DFT results

formula & symmetry & theory & result \\
\hline
Mg4BaSi3 & P4/mmm, No. 123 & r2SCAN meta-GGA & mass density 2.90 g/cc; formation energy ΔEcp relative to the most competing phases -11 meV atom⁻¹; E_coh 3.20 eV/atom; density of states at the Fermi level 0.11 per eV per atom \\
full-Heusler TiFe2Si & - & r2SCAN meta-GGA & mass density 6.93 g/cc; formation energy ΔEcp relative to the most competing phases -39 meV atom⁻¹; E_coh 5.20 eV/atom \\
SnNiCe & Pnma, No. 62 & DFT (PBE) & mass density 8.18 g/cc; formation energy ΔEcp relative to the most competing phases 38 meV atom⁻¹; E_coh 4.69 eV/atom; density of states at the Fermi level 1.07 per eV per atom \\
RhS2 & Pa-3, No. 205 & DFT (PBE) & mass density 5.83 g/cc; formation energy ΔEcp relative to the most competing phases 72 meV atom⁻¹; E_coh 4.33 eV/atom; density of states at the Fermi level 0.74 per eV per atom \\